Computed values

## trigonal LaAuAs (P3m1, trigonal)
r2SCAN meta-GGA results
nearest neighbours (Au–As): 2.59 Å
nearest neighbours (La–Au): 3.17 Å

## monoclinic Ti<sub>3</sub>OsSe<sub>8</sub> (C2/m, monoclinic)
r²SCAN+rVV10 results
net moment: 0.00 μB/atom

## MgV5O12 (P1)
r²SCAN+U results
magnetisation: 0.18 T

## orthorhombic Ca<sub>5</sub>LaMg<sub>6</sub> (Immm, orthorhombic)
r2SCAN meta-GGA results
unscreened plasma energy of free electrons: 3.29 eV
lowest plasmon: 9.96 eV
plasmonic quality −ε1/ε2 at 633 nm: 0.53
sunlight absorbed by an opaque piece: 34 %
daylight through a 10 nm film: 40 %
width of hyperbolic range: 0.00 eV

## Ca7Tl2PbN2 (Cmmm)
r2SCAN meta-GGA results
mean interband ε2 from 800 to 2500 nm: 5.7

## trigonal CoRhIO<sub>6</sub> (P-31c, trigonal)
r2SCAN meta-GGA results
field gradient Vzz (Co): 8.97 ×10²¹ V/m²
field gradient's asymmetry (Co): 0.00
quadrupole coupling size (Co): 91.1 MHz
highest NQR line (Co): 19.5 MHz
field gradient Vzz (Rh): -2.43 ×10²¹ V/m²
field gradient's asymmetry (Rh): 0.00

## cubic Sc<sub>2</sub>CuAg (Fm-3m, cubic)
r2SCAN meta-GGA results
shear modulus: 38.2 GPa
Young's modulus: 101 GPa
Poisson ratio: 0.32
density: 5.86 g/cm³
hydrostatic bulk modulus: 92.3 GPa
universal anisotropy index: 0.34

## CaAg2ZnIn (Imm2)
r2SCAN meta-GGA results
shear modulus: 15.9 GPa
Young's modulus: 43.5 GPa
Poisson ratio: 0.37
density: 6.65 g/cm³
hydrostatic bulk modulus: 50.6 GPa
universal anisotropy index: 2.5

## trigonal RbScVCl<sub>6</sub> (P-31c, trigonal)
r²SCAN+U+rVV10 results
net moment: 0.33 μB/atom

## La2ScAu3Ga4 (P-4m2)
r2SCAN meta-GGA results
elastic constant (C11): 132 GPa
elastic constant (C12): 64.9 GPa
elastic constant (C13): 76.6 GPa
elastic constant (C33): 127 GPa
elastic constant (C44): 43.4 GPa
elastic constant (C66): 35.7 GPa

## Ca4In2Ga (R-3m)
r2SCAN meta-GGA results
plasma frequency: 2.67 eV
rms Fermi velocity: 3.99 ×10⁵ m/s
resistivity times mean free path: 30.2 ×10⁻¹⁶ Ω m²
lowest plasma frequency: 2.34 eV
highest plasma frequency: 2.81 eV
resistivity times mean free path along best axis: 26.5 ×10⁻¹⁶ Ω m²

## hexagonal Mg<sub>2</sub>Ga (P-62c, hexagonal)
r2SCAN meta-GGA results
mean Bader basin volume (Mg): 7.7 Å³
mean Bader basin volume (Ga): 43.6 Å³

## monoclinic CaPb<sub>2</sub>WO<sub>6</sub> (P2<sub>1</sub>/c, monoclinic)
r2SCAN meta-GGA results
field gradient Vzz (Ca): 0.53 ×10²¹ V/m²
field gradient's asymmetry (Ca): 0.74
quadrupole coupling size (Ca): 0.523 MHz
highest NQR line (Ca): 0.106 MHz
field gradient Vzz (Pb): -12.2 ×10²¹ V/m²
field gradient's asymmetry (Pb): 0.46

## tetragonal ordered Hf<sub>0.5</sub>Ti<sub>0.5</sub>In (P4/mmm, tetragonal)
r2SCAN meta-GGA results
mean Bader basin volume (Hf): 18.5 Å³
mean Bader basin volume (Ti): 14.1 Å³
mean Bader basin volume (In): 24.3 Å³

## rhombohedral Zr<sub>3</sub>TaCo<sub>8</sub> (R3m, rhombohedral)
r2SCAN meta-GGA results
plasma frequency: 2.54 eV
rms Fermi velocity: 2.15 ×10⁵ m/s
resistivity times mean free path: 17.8 ×10⁻¹⁶ Ω m²
lowest plasma frequency: 2.24 eV
highest plasma frequency: 2.68 eV
resistivity times mean free path along best axis: 16.1 ×10⁻¹⁶ Ω m²

## triclinic C<sub>11</sub>H<sub>16</sub>ClNO<sub>3</sub> (P-1, triclinic)
r²SCAN+rVV10 results
distance to the next valence band: 0.19 eV